DFT results

According to DFT-PBEsol, site-exchange disorder in Al3Ru2 in I4/mmm (S = 0.90, where S = 1 is full order and S = 0 a random alloy, magnetic moments started ferromagnetic) (remark: relaxed without spin) has an approximate relative contribution of aluminum to the PDOS at EF of 8 % and an approximate relative contribution of ruthenium to the PDOS at EF of 92 %.

According to r2SCAN on PBEsol geometries, Ti randomly substituted for Al in copper dialuminide (CuAl2) in I4/mcm (c = 6.2/100 per lattice site, or 9% relative to Al sites only) has an approximate relative contribution of copper to the PDOS at EF of 37 %, an approximate relative contribution of aluminum to the PDOS at EF of 24 % and an approximate relative contribution of titanium to the PDOS at EF of 39 %.

According to r2SCAN on PBEsol geometries, Ag randomly substituted for W in tungsten (W) in Im-3m (6.0 for every 100 atomic sites of the perfect crystal) has an approximate relative contribution of tungsten to the PDOS at EF of 96 % and an approximate relative contribution of silver to the PDOS at EF of 4 %.